Calculated properties

* trigonal Cd₂F₆Zn (P-3m1): DFT-LDA bulk modulus 134 GPa
* hexagonal Bi₂GaInO₆ (P-6m2), at 3 GPa: DFT (PBEsol) mean electron mass 0.38 electron masses